Simulation summary

Task: estimate the LDA result for NiO2 [I41/amd] (remark: doubtful: it includes the strain energy of another functional's geometry).
Answer: E − E(P-3m1) 173.3 meV per atom

Task: estimate the RPA@r²SCAN result for Sr₃As₂ [Immm] (remark: doubtful: it includes the strain energy of another functional's geometry).
Answer: E − E(P-3m1) 95.69 meV per atom

Task: estimate the HSE06 result for Ti₆In₂O [Fm-3m] (remark: doubtful: it includes the strain energy of another functional's geometry).
Answer: E − E(P-3m1) 19.24 meV per atom

Task: estimate the AM05 result for Mg₂Cu [Fm-3m] (remark: doubtful: it includes the strain energy of another functional's geometry).
Answer: E − E(P-3m1) 8.09 meV per atom

Q: What does r²SCAN+rVV10 give for MoCoGaC [P-6m2]?
A: The E − E(P-3m1) is 17.95 meV per atom.

Task: estimate the MACE-MPA-0 (machine-learned potential) result for Nb₂CSe₂ [R-3m] (R-3m starting geometry) (remark: doubtful: it includes the strain energy of another functional's geometry).
Answer: E − E(P-3m1) 1.22 meV per atom

Q: What does HSE06 give for Zn₂InSb₂ [I4/mmm] (remark: doubtful: it includes the strain energy of another functional's geometry)?
A: The E − E(P-3m1) is 72.12 meV per atom.

Q: What does LDA give for Sn₃Se₂Te [P-3m1] (P3m1 starting geometry) (remark: doubtful: it includes the strain energy of another functional's geometry)?
A: The E − E(P-3m1) is -0.07 meV per atom.